DFT results

Compound  Functional  Triplet level above the ground state [eV]
C_B(1,0) C_B(1,1) C_N(0,0) C_N(1,-1) O_N(-1,-1) Be_B(-1,-1) defect complex in hBN under (−1, −1)% strain  ΔSCF with r²SCAN  2.72